{"formula": "Al4PAs2Sb", "sg": "P3m1", "case": "on the lattice of Ga4PAs2Sb", "xc": "hybrid DFT (HSE06)", "computed minimum direct band gap [eV]": 1.288}
{"formula": "Ge2BiSb3Te8", "case": "2D slab, +0.75% biaxial strain in its plane", "xc": "DFT (r2SCAN)", "computed minimum direct band gap [eV]": 0.595}
{"formula": "BiSbSeTe2", "sg": "C2/m", "xc": "PBEsol+D3(BJ)", "remark": "doubtful: the gap is so narrow that the bands may be crossed or inverted", "computed minimum direct band gap [eV]": 0.089}
{"formula": "In2GaAl2P5", "sg": "Cm", "case": "-1% biaxial strain in the (010) plane", "xc": "HSE06@PBE", "computed minimum direct band gap [eV]": 2.370}
{"formula": "Cu2TaNbO6", "sg": "R3", "xc": "DFT (r2SCAN)", "computed minimum direct band gap [eV]": 0.700}
{"formula": "cuprite Cu2O", "measured": "band gap 2.1 eV (direct)", "xc": "HSEsol", "computed minimum direct band gap [eV]": 2.075}
{"formula": "rock-salt ZnO", "measured": "ZnO (P63mc): band gap 3.4 eV (298 K)", "xc": "DFT (PBEsol)", "computed minimum direct band gap [eV]": 2.306}
{"formula": "willemite-II Si3N4", "sg": "I-43d", "measured": "Si3N4 (c (cubic), Fd-3m): band gap 4.8 eV", "xc": "DFT (PBE)", "computed minimum direct band gap [eV]": 4.214}